Computed values

compound; symmetry; theory; remark; energy of mixing from CdO and ZnO in the Fm-3m structure [meV/atom]
ZnCd3O4; Pm-3m; PBEsol; doubtful: it includes the strain energy of another functional's geometry; 70.73